Ca2MoSeO8 (I-4), 1 + 1 superlattice by r2SCAN meta-GGA → theoretical density 4.162 g/cm3, mean distance to the closest neighbouring atom 1.836 angstrom, a 5.157 angstrom, cell parameter along the c axis 11.49 angstrom, mean interatomic distance between molybdenum and its 4 nearest neighbouring atoms 1.779 angstrom, mean interatomic distance between selenium and its 4 nearest neighbouring atoms 1.660 angstrom
Ni3Nb (P63/mmc, No. 194) by HSE06 hybrid DFT → theoretical band-gap energy 0.00 eV
AlAuS2 (P3m1, No. 156) by HSE06 hybrid DFT → hole conductivity effective mass (directional harmonic mean) 0.542 m0
CuPd2Fe (P4/mmm, No. 123) by WC (remark: doubtful: it includes the strain energy of another functional's geometry) → formation energy from the elements -0.08 eV per atom
InAgSeS (R3m, No. 160), 1:1 superlattice by r2SCAN meta-GGA → maximum zone-centre phonon frequency ω_max of the modelled cell 238.4 1/cm
K2Tl2SeS (Pmc21, No. 26), 1:1 superlattice by DFT-LDA → average electron effective mass 0.57 m0
K6OSeS (P3m1, No. 156), 1:1 superlattice by r2SCAN meta-GGA → photon energy at which the absorption coefficient reaches 10 μm⁻¹ 3.341 eV, reflectance (589 nm) 11.38 %, n(589 nm) 2.018, imaginary part of the refractive index at 589 nm 0.001, n(193 nm) 1.556, imaginary part of the refractive index at 193 nm 1.552
MgBaPH (P3m1, No. 156) by HSE06 hybrid DFT → average electron effective mass 0.38 m0